RPBE on r²SCAN geometries predicts that an added W atom in a-WSi$_{2}$ (atom relaxed after insertion at the largest voids, unweighted mean over sites) (remark: the same calculation in r2SCAN missed its lab check; a learned potential made the glass; the glass settled further at some sites; single hops understate the barrier to diffusion) has a lowest single-hop migration barrier of 1.15 eV and a solution energy at the transition state of the lowest-barrier hop (bulk W reference) of 1.31 eV.